| compound | space group | case | theory | remark | ionization potential (IP) [eV] |
|---|---|---|---|---|---|
| ordered Sn₀.₅Si₀.₅O₂ | Cmmm | (010) surface plane, 9.7 Å thick film | DFT-LDA | - | 7.45 |
| 3R-molybdenum diselenide | R3m | sheet, 4-layer slab | SCAN | doubtful | 5.29 |